First-principles data

Formula & Case & Theory & Remark & Quadrupole coupling C_Q of ¹¹⁵In [MHz] \\
\hline
amorphous InGaZnO$_4$ cooled from the melt at 270 K/ps & In atom (bonded to 5 O; to 6 O without the defect; 2.58 Å from the defect) at an O vacancy holding one H (charge -1; as H on metal; the missing O was bonded to 2 In and 1 Zn; nearest metals In at 1.9 Å, In at 2.0 Å, In at 2.6 Å, Ga at 3.2 Å and Ga at 3.3 Å) & LAK on r²SCAN geometries & such values missed their lab check, which had only other elements; a learned potential made the glass; metals trap two of the electrons, and in HSE06 such forms are almost never as stable as charge +1; includes a lasting rearrangement of the glass & 156 \\